First-principles data

rhombohedral Na2Rh3As (sodium rhodium arsenide) in R-3m | r2SCAN+rVV10 | volume 16.3 Å³ per atom
orthorhombic intermetallic Hf3Ni2Sn3 in Amm2 | PBE | net moment 0.00 μB per atom
tetragonal CuAc2O4 (copper actinium oxide) in I4/mmm | r2SCAN+rVV10 | net moment 0.00 μB per atom
orthorhombic intermetallic LaPtCd2 in Cmcm | r2SCAN | density 9.94 g/cm³ | energy above competing phases -27 meV/atom | cohesive energy 3.70 eV/atom | states at Fermi level 0.38 per eV per atom
rhombohedral Mn1 Sb2 Te4 in R-3m | r2SCAN+rVV10 | net moment 0.00 μB per atom
RhTaTe4 in C2/m | r2SCAN+rVV10 | volume 26.9 Å³ per atom
orthorhombic Br1 Ca1 I2 Tl1 in Cmcm | vdW-DF-cx | volume 36.0 Å³ per atom
Ac6OsI10 in P-1 | r2SCAN+rVV10 | energy of formation -1.48 eV per atom
orthorhombic MoMn4B5 (molybdenum manganese boride) in Cmcm | r2SCAN | net moment 0.95 μB per atom
orthorhombic NaMgF3 (sodium magnesium fluoride) in Cmcm | HSE06 | calculated least direct gap 9.26 eV
cubic RuBe4Si (ruthenium beryllium silicide) in F-43m | r2SCAN | bulk modulus 199 GPa
hexagonal TlAgS (thallium silver sulfide) in P63/mmc | r2SCAN | volume 24.4 Å³ per atom